Crystal; Symmetry; System; Functional; Remark; Result; measured
GeBi4STe6; P-3m1; Br substituting for Te (site 3 of 3), 1 in 18; SevenNet-0 (machine-learned potential); doubtful: it includes the strain energy of another functional's geometry; substitution energy E_sub -0.66 eV; -
Ca4AsS2Cl; #139; -; HSE06; -; "calculated maximum bandgap in the neighbourhood of the Fermi energy 2.254 eV; calculated energy gap between occupied and unoccupied states 2.254 eV"; -
K4Y2Sb2Se7I; #8; two widely spaced dopants; HSE06; doubtful: it includes the strain energy of another functional's geometry; pair binding energy (negative = bound) -0.815 eV; -
Zr2Sn3S5Se5; #156; S-site Br (Br(S)) (site 3 of 5), substituted fraction x = 1/15; rVV10; doubtful: the moment doesn't fit the electron count, so bands are partly filled on this k-mesh; "total magnetic moment per cell 0.547 Bohr magnetons; maximum site-projected spin moment 0.097 Bohr magnetons"; -
NiAgIn4; #123; neutral Ni on the Ag site (Ni(Ag)), supercell size: 24 atoms; LDA; -; electronic density of states near the Fermi level (within about 0.4 eV) 0.440 states/eV per atom; -
In3Ga3As2Sb4; P3m1; neutral As-on-In antisite (site 3 of 3), 36-atom cell, from the pure elements; MS-PBEl; doubtful: it includes the strain energy of another functional's geometry; ΔE_f 1.52 eV; -
ordered In0.6Ga0.4P0.2As0.8; #8; neutral Ga on the In site (Ga(In)) (next to 2 As and 2 P), supercell size: 30 atoms; r2SCAN; -; "calculated maximum bandgap in the neighbourhood of the Fermi energy 0.440 eV; calculated energy gap between occupied and unoccupied states 0.440 eV"; -
Pd3Ni(0001) surface; #194; slab thickness = 8.8 Å; SCAN+rVV10; -; maximum site-projected spin moment 1.358 Bohr magnetons; -
gamma′-GaSe; R-3m; -; r2SCAN+D3(BJ); -; "a-axis length 3.765 angstrom; unit-cell edge length c 24.05 angstrom; density 5.018 g/cm3; mean nearest-neighbour distance 2.441 angstrom; average distance from Ga to its 4 nearest neighbors 2.450 angstrom"; GaSe (hexagonal, P63/mmc): density = 5.03 g/cm³
GaAl2PAs2(001) surface; #71; slab thickness = 17.0 Å; r2SCAN+D3(BJ); -; E_vac − E_F 4.76 eV; -
ScRhNiZn; F-43m; -; r2SCAN; -; a-axis length 6.089 angstrom; -
SrY2Al9; #166; Sr-site Zr (Zr(Sr)), substituted fraction x = 1/4; MS0; -; electronic density of states near the Fermi level (within about 0.4 eV) 0.432 states/eV per atom; -